Computed values

Ca2InSbP [No. 11] / r²SCAN+rVV10 / 3d-projected local density of states at the Fermi level per eV per calcium atom 0.10 / 5s-projected local density of states at the Fermi level per eV per indium atom 0.064 / 5p-projected local density of states at the Fermi level per eV per indium atom 0.17 / 5s-projected local density of states at the Fermi level per eV per antimony atom 0.031 / 5p-projected local density of states at the Fermi level per eV per antimony atom 0.24 / 3p-projected local density of states at the Fermi level per eV per phosphorus atom 0.025